Relaxed structures from a DFT study of Zn on Hf's site near the interface of amorphous HfO2 on amorphous InGaZnO4

They can include metastable forms and reference structures, such as a clean host or a free molecule. Learned potentials proposed many of the starting structures, and made any amorphous part.

A periodic cell (Ga40Hf79In40O320Zn41, charge -1, net moment 1 μB), relaxed in HSE06:
520
Lattice="11 11 0 -11 11 0 0 0 26.3517" pbc="T T T"
O -3.082 12.066 0.04
O 7.907 12.081 0.047
O -4.955 8.399 0.125
O 6.055 8.451 0.117
In 1.707 9.348 0.216
In -9.251 9.391 0.176
O 4.374 5.79 0.445
O 4.371 16.714 0.444
O 5.181 11.119 0.482
Ga 0.901 4.31 0.683
O -7.572 8.305 0.652
O 3.426 8.324 0.66
O -5.503 11.066 0.703
Ga 0.883 15.335 0.714
In -1.406 2.123 0.886
O -0.577 5.612 0.884
Zn -5.795 12.995 0.935
In -1.49 13.158 0.889
O -0.596 16.621 0.878
Zn 5.224 13.053 0.998
O 0.197 7.99 1.102
O 0.219 18.993 1.101
O -3.277 9.741 1.544
O 7.698 9.806 1.503
Zn 6.987 7.536 1.597
Zn -3.976 7.568 1.615
O -3.788 5.453 1.68
O -3.799 16.466 1.67
In -6.184 9.553 1.846
In 4.827 9.595 1.812
O 0.746 10.31 1.85
O 1.87 5.362 1.939
In -1.27 9.551 1.867
O -10.235 10.3 1.856
In -9.072 12.039 1.886
In 1.889 12.048 1.929
In -1.265 20.542 1.858
O 0.793 2.839 1.976
Zn -3.82 11.55 2.038
Zn 7.279 11.613 2.048
O 0.806 13.869 2.01
O 1.854 16.386 1.968
Ga -1.976 5.505 2.228
In 3.626 6.647 2.209
O -7.319 13.159 2.206
O 3.656 13.157 2.215
Ga -1.985 16.532 2.22
In 3.643 17.615 2.179
O -2.176 7.433 2.347
O -4.394 13.442 2.346
O -2.206 18.468 2.316
Ga 0.643 6.743 2.414
O 6.605 13.438 2.371
Ga 0.666 17.787 2.444
O -1.743 3.665 2.621
O -1.75 14.697 2.625
O -1.78 11.93 2.69
O 9.256 11.903 2.664
O -5.637 7.743 2.786
O 5.354 7.779 2.777
O 3.196 10.444 2.843
O -7.784 10.462 2.843
Zn -4.837 15.23 2.801
Zn 6.176 15.248 2.829
Zn 2.973 3.794 2.875
Zn 2.942 14.792 2.895
O 1.964 7.815 3.1
O 2.001 18.832 3.119
O 4.521 4.923 3.449
O 5.87 10.857 3.388
O -5.131 10.83 3.483
O 4.51 15.899 3.466
O -0.502 5.908 3.632
Ga -9.359 9.626 3.562
Ga 1.603 9.606 3.573
O -0.518 16.95 3.624
Zn -6.724 11.949 3.714
Zn 4.243 11.934 3.713
In 0.128 3.834 3.776
Zn -2.888 13.449 3.767
Zn 8.149 13.474 3.815
In 0.103 14.865 3.793
O -0.657 9.303 3.932
O -0.694 20.301 3.925
O -9.773 11.613 4.103
O 1.22 11.61 4.103
O -3.318 5.971 4.541
In -1.86 7.592 4.518
O -3.323 16.984 4.536
In -1.877 18.604 4.516
O 2.02 4.014 4.566
In -0.81 11.399 4.595
In 10.202 11.379 4.59
O 1.998 15.035 4.589
In -5.188 7.162 4.737
In 5.803 7.164 4.724
Ga 6.848 10.371 4.838
O 3.69 6.842 4.944
Ga -4.134 10.353 4.903
O -3.697 8.616 5.013
O 7.282 8.638 4.974
O 3.704 17.848 4.965
O -4.177 14.226 5.074
O 6.816 14.237 5.074
O -0.77 2.643 5.19
O 8.19 11.642 5.244
O -0.757 13.648 5.205
O -2.797 11.625 5.293
O -8.934 9.434 5.427
O 2.058 9.423 5.426
O -7.237 12.697 5.416
O 3.751 12.691 5.41
In 3.647 4.838 5.537
In 3.64 15.848 5.544
Ga -3.728 4.799 5.895
Ga -3.727 15.794 5.881
Ga -7.986 8.033 6.134
Ga 3.009 8.021 6.127
In -8.968 11.613 6.081
In 2.02 11.612 6.085
Zn -5.538 13.136 6.077
Zn 5.448 13.146 6.066
O -5.35 5.603 6.309
O 5.983 11.073 6.325
O -5.352 16.603 6.293
O -5 11.071 6.384
O -1.069 7.492 6.464
O -0.032 10.745 6.503
O -1.082 18.499 6.465
O -0.036 21.738 6.497
O 4.752 8.47 6.729
O -6.25 8.479 6.752
Zn 0.391 8.796 6.753
Zn 0.389 19.792 6.751
Ga -0.355 3.042 6.938
Ga -0.351 14.048 6.949
Ga -3.248 11.971 7.114
Ga 7.744 11.964 7.081
O 0.076 4.754 7.433
O -2.668 4.891 7.41
O 1.826 7.428 7.382
O 0.072 15.763 7.444
O -2.674 15.896 7.403
O 1.822 18.433 7.381
Ga -6.126 10.144 7.504
Ga 4.876 10.142 7.469
O 1.006 1.914 7.598
O 3.302 4.514 7.558
Ga -1.232 6.082 7.584
O 1.01 12.917 7.607
O 3.297 15.515 7.565
Ga -1.241 17.088 7.585
Zn -5.446 6.959 7.725
Zn 5.554 6.953 7.717
O -7.869 10.711 7.711
O 3.134 10.704 7.698
O -4.521 13.235 7.737
O 6.475 13.223 7.72
O -1.8 2.163 7.761
O -1.792 13.171 7.782
Zn 1.75 5.608 8.078
O -2.543 10.601 8.127
O 8.451 10.591 8.086
Zn 1.747 16.614 8.082
In -0.597 11.382 8.439
In 10.393 11.377 8.427
O -3.824 7.288 8.706
O 7.175 7.288 8.697
O 0.592 9.525 8.841
O 0.587 20.528 8.842
In -3.197 3.447 8.925
In -3.195 14.459 8.931
O 5.738 10.405 9.043
O -5.267 10.402 9.083
Zn 2.032 2.256 9.158
Ga 4.204 4.534 9.25
Zn 2.035 13.261 9.163
O 4.506 6.434 9.256
O -0.762 6.66 9.33
In -3.447 9.191 9.287
In 7.546 9.196 9.271
Ga -8.637 9.993 9.258
Ga 2.37 9.994 9.25
Ga 4.204 15.536 9.252
O 4.505 17.435 9.262
O -0.768 17.665 9.333
Zn 5.505 12.387 9.45
Zn -5.49 12.396 9.463
O -7.067 13.688 9.552
O 3.937 13.689 9.554
O -7.382 8.902 10.019
O 3.621 8.9 10.011
O -4.897 15.483 10.001
O 6.104 15.48 9.997
O 2.393 5.396 10.104
Ga -0.106 8.316 10.064
O 2.392 16.396 10.11
Ga -0.114 19.322 10.065
O -8.85 11.467 10.281
O 2.154 11.466 10.277
O -3.817 12.965 10.304
O 7.177 12.958 10.294
O -0.899 11.901 10.401
O 10.093 11.901 10.389
In 6.316 6.598 10.546
Ga 3.148 7.132 10.539
Ga 3.146 18.133 10.543
O -1.999 3.958 10.61
In -4.685 6.596 10.552
O -1.727 9.002 10.607
O -1.997 14.962 10.617
O -1.738 20.013 10.6
Ga -1.392 5.685 10.782
Ga -1.388 16.688 10.787
O 1.352 2.755 10.939
O 1.356 13.752 10.946
O 1.381 7.888 11.072
O -4.523 8.768 11.101
O 6.47 8.773 11.087
Ga -6.088 9.846 11.099
Ga 4.903 9.839 11.102
O 1.375 18.892 11.071
O -5.971 11.677 11.312
O 5.027 11.667 11.297
In -2.658 11.686 11.381
In 8.336 11.682 11.374
Ga 1.692 4.41 11.624
O -2.84 6.425 11.615
Zn -10.356 11.611 11.553
Zn 0.653 11.609 11.559
In -7.625 12.849 11.57
In 3.38 12.847 11.57
Ga 1.693 15.409 11.629
O -2.84 17.432 11.614
Zn -4.225 14.361 11.704
Zn 6.775 14.362 11.695
O -0.013 5.211 11.899
O -6.468 6.732 11.87
O 4.534 6.732 11.867
O -0.011 16.212 11.904
O 3.47 3.919 12.158
O 3.47 14.917 12.163
In -1.14 3.25 12.476
In -2.427 8.444 12.54
In -1.139 14.251 12.482
In -2.429 19.448 12.536
O 0.293 9.954 12.573
O 0.281 20.952 12.565
O -6.761 9.426 12.787
O 4.228 9.421 12.785
Ga 4.449 5.226 12.887
O -3.066 13.177 12.906
O 7.932 13.177 12.897
Ga 4.449 16.226 12.888
Ga 1.04 8.322 12.955
O -2.904 10.51 13.014
O 8.086 10.511 13.01
Ga 1.037 19.324 12.954
O 6.169 15.53 13.146
O -0.231 1.568 13.182
O -0.231 12.567 13.188
O -4.83 15.532 13.15
O -8.371 12.026 13.316
O 2.631 12.024 13.316
O -0.623 7.485 13.351
O -0.626 18.486 13.353
O 1.997 6.701 13.451
Zn -5.476 8.278 13.506
Zn 5.517 8.271 13.498
O 1.995 17.702 13.451
O 1.146 3.918 13.586
O 1.143 14.917 13.593
Zn -3.258 5.798 13.712
Zn -3.258 16.803 13.715
O -3.776 7.637 13.835
O 7.22 7.641 13.83
Zn 10.27 10.73 13.948
O -1.62 4.615 13.987
Zn -0.732 10.728 13.951
O -1.622 15.619 13.991
Hf 0.216 5.73 14.126
Zn -7.736 10.332 14.142
Zn 3.255 10.326 14.143
Hf 0.216 16.732 14.131
Hf 1.421 2.125 14.461
Hf 1.42 13.121 14.464
Hf -3.577 11.981 14.637
Hf 7.42 11.979 14.629
O 4.247 5.525 14.713
O 1.835 8.857 14.741
O 4.25 16.527 14.714
O 1.839 19.862 14.735
O -5.347 13.27 15.081
O 5.651 13.266 15.075
Hf 2.974 7.146 15.267
O -6.294 8.218 15.334
O 4.702 8.214 15.324
Hf 2.977 18.148 15.265
O -2.035 10.901 15.392
O 8.964 10.903 15.384
Hf -5.342 15.248 15.404
Hf 5.657 15.244 15.401
O -10.34 11.325 15.51
O 0.66 11.32 15.517
O -3.665 5.194 15.661
O -4.912 10.839 15.725
O 6.085 10.836 15.713
O -2.567 13.365 15.729
O 8.431 13.366 15.72
O -3.666 16.202 15.667
O 1.634 5.671 15.824
O -8.132 13.63 15.836
O 2.869 13.624 15.838
O 1.636 16.674 15.825
O 0.09 2.803 15.926
O -0.808 6.018 15.908
O 0.093 13.794 15.933
O -0.806 17.017 15.914
O 3.342 10.742 16.049
O -7.656 10.753 16.047
Hf -1.826 4.28 16.194
Hf -1.824 15.281 16.198
Hf -6.488 12.277 16.525
Hf 4.512 12.267 16.518
Hf -0.999 1.17 16.575
Hf -1 12.164 16.586
Hf -9.704 9.737 16.704
Hf 1.296 9.735 16.712
Hf -5.169 9.048 16.788
Hf 5.828 9.045 16.775
O -3.498 8.049 16.935
O 7.503 8.056 16.931
O 2.389 7.861 17.134
O -0.206 8.261 17.131
O 2.393 18.862 17.129
O -0.202 19.261 17.131
O -5.624 15.292 17.337
O 5.378 15.288 17.334
Hf 0.585 6.411 17.445
Hf 1.751 3.355 17.472
Hf 1.748 14.351 17.473
Hf 0.59 17.411 17.452
O -0.133 4.343 17.65
O -0.136 15.334 17.653
O -0.537 10.602 17.818
O 10.461 10.605 17.807
O -5.913 7.419 17.922
O 5.083 7.416 17.91
O -2.703 4.633 17.958
O -5.164 12.481 18.04
O 5.835 12.471 18.029
O -2.706 15.622 17.959
Hf -1.972 8.756 18.137
Hf -1.968 19.759 18.132
Hf -4.268 6.114 18.168
O -7.541 13.295 18.247
O 3.459 13.284 18.249
Hf -4.266 17.114 18.161
O -1.674 1.986 18.299
O -8.759 10.257 18.334
O 2.244 10.263 18.343
O -1.681 12.968 18.312
O 2.084 5.156 18.547
O -5.916 9.931 18.525
O 5.088 9.926 18.51
O 2.086 16.143 18.548
O 1.023 1.963 18.62
O -3.063 10.397 18.552
O 7.946 10.405 18.556
O 1.023 12.971 18.637
Hf -7.484 8.505 19.013
Hf 3.528 8.51 19.009
Hf 5.202 14.207 19.146
O -2.891 7.191 19.209
Hf -5.805 14.229 19.16
O -2.885 18.188 19.199
Hf -1.187 3.786 19.305
O -0.427 6.139 19.323
Hf -1.19 14.765 19.309
O -0.43 17.121 19.32
Hf 9.656 11.417 19.637
O -5.174 5.281 19.701
O 1.652 7.778 19.686
Hf -4.722 11.271 19.74
Hf 6.299 11.252 19.742
Hf -1.359 11.396 19.653
Hf -8.458 11.838 19.673
Hf 2.544 11.844 19.673
O -5.171 16.299 19.702
O 1.641 18.755 19.665
O -1.032 8.977 19.964
O -1.033 19.963 19.955
O -4.185 13.516 20.171
O 6.824 13.491 20.155
O -6.465 12.301 20.346
Hf 1.366 5.775 20.374
O 4.541 12.27 20.355
Hf 1.361 16.757 20.377
O -2.377 4.776 20.547
O -2.38 15.766 20.54
O -8.037 9.905 20.597
O 2.983 9.93 20.605
O -10.496 11.168 20.592
O 0.502 11.171 20.608
O 0.409 4.04 20.706
O -6.775 7.576 20.655
O 4.247 7.604 20.651
O 0.407 15.018 20.712
O -1.314 2.204 20.752
O -1.319 13.18 20.765
O 4.152 14.814 20.783
O -6.87 14.874 20.785
Hf -1.759 6.689 20.925
O -2.943 11.149 20.912
O 8.097 11.17 20.917
Hf -1.756 17.672 20.912
Hf 0.778 9.127 21.037
Hf 0.778 20.118 21.017
O -8.749 13.008 21.338
O 5.979 9.92 21.425
O 2.257 12.989 21.375
O -5.096 9.968 21.488
Hf 4.652 5.748 21.599
Hf 4.664 16.692 21.594
Hf -3.485 3.524 21.73
O 0.151 7.042 21.742
O 0.148 18.011 21.736
Hf -3.499 14.554 21.755
Hf 0.374 2.234 21.864
O -3.115 7.835 21.86
Hf 0.367 13.215 21.872
O -3.097 18.823 21.861
O 2.529 5.946 21.988
O 2.53 16.915 21.984
Hf 4.173 9.238 22.245
O -4.487 5.19 22.28
Hf -6.848 9.121 22.267
Hf 4.108 13.328 22.318
Hf -6.903 13.394 22.322
O -4.511 16.228 22.288
Hf -3.147 9.786 22.419
Hf 7.891 9.777 22.384
O -0.945 20.537 22.548
O 2.07 8.699 22.592
O -0.968 9.559 22.57
O 2.05 19.67 22.573
O -6.888 11.258 22.68
O 4.048 11.228 22.835
O -2.044 5.658 22.869
O -4.881 13.449 22.863
O 6.143 13.419 22.866
O -2.066 16.63 22.862
O -5.91 7.337 23.038
O 5.068 7.408 23.082
O 4.132 4.317 23.241
O 4.144 15.28 23.209
O -2.318 2.898 23.255
O -2.346 13.902 23.27
O 0.558 0.803 23.421
O 0.389 3.384 23.506
Hf 1.525 6.982 23.453
O 0.577 11.812 23.451
O 0.366 14.376 23.52
Hf 1.525 17.95 23.454
Hf -3.767 6.726 23.552
Hf -3.756 17.735 23.555
O -2.546 11.106 23.999
O 8.498 11.088 24.01
O -3.82 8.759 24.111
O 7.224 8.768 24.105
O -7.853 12.973 24.106
Hf -1.292 4.402 24.325
O 3.221 13.09 24.268
Hf -1.331 15.396 24.345
O -7.039 9.231 24.403
Hf -0.663 10.422 24.379
Hf 10.381 10.398 24.351
O 3.95 9.295 24.497
O 0.089 6.026 24.583
O 6.118 11.328 24.588
Hf -3.794 12.996 24.606
Hf 7.269 13.038 24.598
O 0.086 17.01 24.579
O 2.954 6.392 24.711
O -4.953 11.348 24.654
O 2.962 17.353 24.695
O -5.132 5.861 24.876
O 5.879 5.886 24.893
O 0.611 8.637 24.875
Zn -6.899 11.207 24.866
Hf 4.122 11.264 24.87
O 0.619 19.62 24.871
Hf 1.255 1.99 24.975
Hf 1.187 13.053 24.999
Hf 4.018 4.449 25.206
Hf 4.009 15.401 25.185
O -2.526 6.365 25.268
Hf -6.426 7.497 25.293
Hf 4.583 7.484 25.319
O -2.513 17.359 25.256
O -2.764 3.638 25.586
O -2.771 14.611 25.619
O -5.461 14.127 25.732
O 5.55 14.058 25.704
Hf -0.852 7.292 25.844
Hf 7.298 10.042 25.771
Hf -3.807 10.064 25.801
O -0.178 0.746 25.91
O -0.241 3.309 25.917
O -1.716 9.235 25.852
O -0.206 11.793 25.919
O -0.265 14.332 25.945
Hf -0.83 18.273 25.852
O -1.7 20.226 25.863
O 2.298 3.665 25.957
O 2.258 14.699 25.982
O 2.381 11.395 26.128
Zn -4.071 4.939 26.206
O -8.573 11.416 26.151
Zn -4.1 15.881 26.214
